DFT results

At the PET-MAD (a learned potential) level, O/Be(0001) at +4% strain shows an oxygen adsorption energy (θ = 1/4 ML) of -4.80 eV, an incremental adsorption energy of O from 1/4 to 1/2 ML coverage of -5.23 eV, an adsorption energy of oxygen on increasing the coverage from 1/2 to 1 ML of -5.00 eV and a perpendicular O vibrational frequency at 1/4 ML of 393 cm^-1.
According to PET-MAD (a learned potential), oxygen on a monolayer of Al on Re on Rh(111) at -2.5% strain has an oxygen adsorption energy (θ = 1/4 ML) of -5.36 eV, an incremental adsorption energy of O from 1/4 to 1/2 ML coverage of -5.12 eV, an adsorption energy of oxygen on increasing the coverage from 1/2 to 1 ML of -5.60 eV and a perpendicular O vibrational frequency at 1/4 ML of 513 cm^-1.
According to PET-MAD (a learned potential), oxygen chemisorbed on a one-atom-thick nickel overlayer on the (111) face of platinum at -4 percent strain has an oxygen adsorption energy (θ = 1/4 ML) of -4.40 eV, an incremental adsorption energy of O from 1/4 to 1/2 ML coverage of -3.66 eV, an adsorption energy of oxygen on increasing the coverage from 1/2 to 1 ML of -2.15 eV and a perpendicular O vibrational frequency at 1/4 ML of 486 cm^-1.
According to PET-MAD (a learned potential), oxygen on a monolayer of Fe on Ni(111) at +4.8% strain has an oxygen adsorption energy (θ = 1/4 ML) of -4.88 eV, an incremental adsorption energy of O from 1/4 to 1/2 ML coverage of -4.32 eV, an adsorption energy of oxygen on increasing the coverage from 1/2 to 1 ML of -3.41 eV and a perpendicular O vibrational frequency at 1/4 ML of 511 cm^-1.
At the PET-MAD (a learned potential) level, oxygen on Al(111) at +2% strain shows an oxygen adsorption energy (θ = 1/4 ML) of -5.42 eV, an incremental adsorption energy of O from 1/4 to 1/2 ML coverage of -5.78 eV, an adsorption energy of oxygen on increasing the coverage from 1/2 to 1 ML of -6.21 eV and a perpendicular O vibrational frequency at 1/4 ML of 376 cm^-1.
At the PET-MAD (a learned potential) level, oxygen on a monolayer of Al on Ag(111) shows an oxygen adsorption energy (θ = 1/4 ML) of -5.29 eV, an incremental adsorption energy of O from 1/4 to 1/2 ML coverage of -5.88 eV, an adsorption energy of oxygen on increasing the coverage from 1/2 to 1 ML of -6.70 eV and a perpendicular O vibrational frequency at 1/4 ML of 380 cm^-1.
At the r2SCAN (our DFT code) level, O/Ni(111) at +2% strain shows an oxygen adsorption energy (θ = 1/4 ML) of -2.50 eV, an incremental adsorption energy of O from 1/4 to 1/2 ML coverage of -1.89 eV, an adsorption energy of oxygen on increasing the coverage from 1/2 to 1 ML of -0.307 eV and a perpendicular O vibrational frequency at 1/4 ML of 484 cm^-1.
According to r2SCAN (our DFT code, four layers), oxygen on two atomic layers of ruthenium supported on the (0001) face of osmium (strain -2%) has an oxygen adsorption energy (θ = 1/4 ML) of -2.93 eV, an incremental adsorption energy of O from 1/4 to 1/2 ML coverage of -2.35 eV, a work-function change Δφ at 1/4 monolayer of 0.16 eV and a perpendicular O vibrational frequency at 1/4 ML of 504 cm^-1.
At the BEEF-vdW (VASP) level, chemisorbed oxygen on Rh(111) shows an oxygen adsorption energy (θ = 1/4 ML) of -1.69 eV, an incremental adsorption energy of O from 1/4 to 1/2 ML coverage of -1.26 eV, a work-function change Δφ at 1/4 monolayer of 0.75 eV and a perpendicular O vibrational frequency at 1/4 ML of 454 cm^-1.
At the PET-MAD (a learned potential) level, atomic oxygen on the Ir monolayer supported on Pt/Pd(111) at a strain of +4% shows an oxygen adsorption energy (θ = 1/4 ML) of -3.66 eV, an incremental adsorption energy of O from 1/4 to 1/2 ML coverage of -2.70 eV, an adsorption energy of oxygen on increasing the coverage from 1/2 to 1 ML of -2.04 eV and a perpendicular O vibrational frequency at 1/4 ML of 385 cm^-1.
At the r2SCAN (our DFT code, four layers) level, O/Pt/Cu/Pt(111) shows an oxygen adsorption energy (θ = 1/4 ML) of -0.944 eV, an incremental adsorption energy of O from 1/4 to 1/2 ML coverage of -0.369 eV, a work-function change Δφ at 1/4 monolayer of -0.10 eV and a perpendicular O vibrational frequency at 1/4 ML of 466 cm^-1.
At the HSE06 (VASP, k points: 12) level, atomic oxygen on the Ti monolayer supported on Rh/Ir(111) at a strain of +3.5% shows an oxygen adsorption energy (θ = 1/4 ML) of -7.24 eV and a work-function change Δφ at 1/4 monolayer of 0.40 eV.
At the PET-MAD (a learned potential) level, oxygen on a monolayer of Pt on Ir on Ru(0001) at +4% strain shows an oxygen adsorption energy (θ = 1/4 ML) of -1.99 eV, an incremental adsorption energy of O from 1/4 to 1/2 ML coverage of -1.38 eV, an adsorption energy of oxygen on increasing the coverage from 1/2 to 1 ML of -0.314 eV and a perpendicular O vibrational frequency at 1/4 ML of 440 cm^-1.
According to PET-MAD (a learned potential), oxygen on a monolayer of Os on Pt(111) at +5% strain has an oxygen adsorption energy (θ = 1/4 ML) of -5.01 eV, an incremental adsorption energy of O from 1/4 to 1/2 ML coverage of -3.86 eV, an adsorption energy of oxygen on increasing the coverage from 1/2 to 1 ML of -2.57 eV and a perpendicular O vibrational frequency at 1/4 ML of 394 cm^-1.
According to PET-MAD (a learned potential), an oxygen adlayer on a Pt(111) slab at +3.3% strain with the second metal layer replaced by Au has an oxygen adsorption energy (θ = 1/4 ML) of -2.44 eV, an incremental adsorption energy of O from 1/4 to 1/2 ML coverage of -1.62 eV, an adsorption energy of oxygen on increasing the coverage from 1/2 to 1 ML of -0.405 eV and a perpendicular O vibrational frequency at 1/4 ML of 389 cm^-1.
At the the mean of r2SCAN and BEEF-vdW level, oxygen on Hf(0001) at +3% strain shows an oxygen adsorption energy (θ = 1/4 ML) of -6.32 eV, an incremental adsorption energy of O from 1/4 to 1/2 ML coverage of -6.15 eV, an adsorption energy of oxygen on increasing the coverage from 1/2 to 1 ML of -5.42 eV, a work-function change Δφ at 1/4 monolayer of -0.30 eV and a surface–subsurface layer swap energy with adsorbed O of 0.00 eV per atom.
At the PET-MAD (a learned potential) level, oxygen on a monolayer of Cu on Cu on V(110) at +2% strain shows an oxygen adsorption energy (θ = 1/4 ML) of -3.19 eV, an incremental adsorption energy of O from 1/4 to 1/2 ML coverage of -2.25 eV, an adsorption energy of oxygen on increasing the coverage from 1/2 to 1 ML of -0.313 eV and a perpendicular O vibrational frequency at 1/4 ML of 216 cm^-1.
According to r2SCAN (VASP), atomic oxygen on the Al monolayer supported on Ir/Re(0001) at a strain of +2% has an oxygen adsorption energy (θ = 1/4 ML) of -4.86 eV, an incremental adsorption energy of O from 1/4 to 1/2 ML coverage of -4.87 eV, an adsorption energy of oxygen on increasing the coverage from 1/2 to 1 ML of -5.34 eV and a perpendicular O vibrational frequency at 1/4 ML of 477 cm^-1.
According to PET-MAD (a learned potential), an oxygen adlayer on an Al(111) slab at +8% strain with the second metal layer replaced by Pt has an oxygen adsorption energy (θ = 1/4 ML) of -5.53 eV, an incremental adsorption energy of O from 1/4 to 1/2 ML coverage of -5.88 eV, an adsorption energy of oxygen on increasing the coverage from 1/2 to 1 ML of -6.85 eV and a perpendicular O vibrational frequency at 1/4 ML of 339 cm^-1.
At the the mean of r2SCAN and BEEF-vdW level, oxygen on a monolayer of Re on Pt on Pd(111) at -2% strain shows an oxygen adsorption energy (θ = 1/4 ML) of -3.33 eV, an incremental adsorption energy of O from 1/4 to 1/2 ML coverage of -3.21 eV, an adsorption energy of oxygen on increasing the coverage from 1/2 to 1 ML of -2.91 eV, a perpendicular O vibrational frequency at 1/4 ML of 523 cm^-1 and a surface–subsurface layer swap energy with adsorbed O of 0.80 eV per atom.
At the r2SCAN (VASP, free layers: 2, k points: 12, layers: 4, spin orbit: False) level, oxygen on a monolayer of Pt on Pt on Ir(111) at +4% strain shows an oxygen adsorption energy (θ = 1/4 ML) of -1.19 eV, an incremental adsorption energy of O from 1/4 to 1/2 ML coverage of -0.75 eV, a work-function change Δφ at 1/4 monolayer of 0.13 eV and a perpendicular O vibrational frequency at 1/4 ML of 442 cm^-1.
At the PET-MAD (a learned potential) level, O/Cr(110) at -3% strain shows an oxygen adsorption energy (θ = 1/4 ML) of -5.44 eV, an incremental adsorption energy of O from 1/4 to 1/2 ML coverage of -4.37 eV, an adsorption energy of oxygen on increasing the coverage from 1/2 to 1 ML of -3.62 eV and a perpendicular O vibrational frequency at 1/4 ML of 550 cm^-1.
At the BEEF-vdW (VASP) level, O/Fe(110) at +9% strain shows an oxygen adsorption energy (θ = 1/4 ML) of -3.24 eV and a perpendicular O vibrational frequency at 1/4 ML of 405 cm^-1.
At the HSE06 (our DFT code) level, oxygen on Ir(111) at +2% strain shows an oxygen adsorption energy (θ = 1/4 ML) of -1.33 eV and a work-function change Δφ at 1/4 monolayer of 0.42 eV.
At the HSE06 (our DFT code, free layers: 2, k points: 12, layers: 4) level, oxygen on Ag(111) at +1% strain shows an oxygen adsorption energy (θ = 1/4 ML) of 0.115 eV and a work-function change Δφ at 1/4 monolayer of 1.35 eV.
At the r2SCAN (VASP, free layers: 2, k points: 12, layers: 5, spin orbit: False) level, oxygen chemisorbed on a one-atom-thick aluminum overlayer on the (111) face of iridium at +0.8 percent strain shows an oxygen adsorption energy (θ = 1/4 ML) of -5.14 eV, an incremental adsorption energy of O from 1/4 to 1/2 ML coverage of -5.03 eV, an adsorption energy of oxygen on increasing the coverage from 1/2 to 1 ML of -5.33 eV, a work-function change Δφ at 1/4 monolayer of 0.18 eV and a perpendicular O vibrational frequency at 1/4 ML of 489 cm^-1.
At the PET-MAD (a learned potential) level, O/Os(0001) at +6% strain shows an oxygen adsorption energy (θ = 1/4 ML) of -4.01 eV, an incremental adsorption energy of O from 1/4 to 1/2 ML coverage of -3.43 eV, an adsorption energy of oxygen on increasing the coverage from 1/2 to 1 ML of -2.78 eV and a perpendicular O vibrational frequency at 1/4 ML of 463 cm^-1.
At the PET-MAD (a learned potential) level, oxygen chemisorbed on a one-atom-thick vanadium overlayer on the (0001) face of ruthenium at -4.5 percent strain shows an oxygen adsorption energy (θ = 1/4 ML) of -6.05 eV, an incremental adsorption energy of O from 1/4 to 1/2 ML coverage of -5.68 eV, an adsorption energy of oxygen on increasing the coverage from 1/2 to 1 ML of -4.72 eV and a perpendicular O vibrational frequency at 1/4 ML of 559 cm^-1.
At the PET-MAD (a learned potential) level, atomic oxygen on the Ti monolayer supported on W/Mo(110) at a strain of +2% shows an oxygen adsorption energy (θ = 1/4 ML) of -6.62 eV, an incremental adsorption energy of O from 1/4 to 1/2 ML coverage of -6.61 eV, an adsorption energy of oxygen on increasing the coverage from 1/2 to 1 ML of -5.88 eV and a perpendicular O vibrational frequency at 1/4 ML of 494 cm^-1.
At the PET-MAD (a learned potential) level, oxygen on Al_ML/Ni(111) shows an oxygen adsorption energy (θ = 1/4 ML) of -4.79 eV, an incremental adsorption energy of O from 1/4 to 1/2 ML coverage of -4.47 eV, an adsorption energy of oxygen on increasing the coverage from 1/2 to 1 ML of -3.94 eV and a perpendicular O vibrational frequency at 1/4 ML of 475 cm^-1.
At the r2SCAN (VASP) level, oxygen chemisorbed on a one-atom-thick beryllium overlayer on the (0001) face of cobalt at -4.5 percent strain shows an oxygen adsorption energy (θ = 1/4 ML) of -4.25 eV, an incremental adsorption energy of O from 1/4 to 1/2 ML coverage of -4.63 eV, an adsorption energy of oxygen on increasing the coverage from 1/2 to 1 ML of -3.81 eV and a perpendicular O vibrational frequency at 1/4 ML of 428 cm^-1.
At the PET-MAD (a learned potential) level, oxygen chemisorbed on a one-atom-thick rhenium overlayer on the (0001) face of ruthenium at +1.2 percent strain shows an oxygen adsorption energy (θ = 1/4 ML) of -4.38 eV, an incremental adsorption energy of O from 1/4 to 1/2 ML coverage of -4.43 eV, an adsorption energy of oxygen on increasing the coverage from 1/2 to 1 ML of -3.82 eV and a perpendicular O vibrational frequency at 1/4 ML of 526 cm^-1.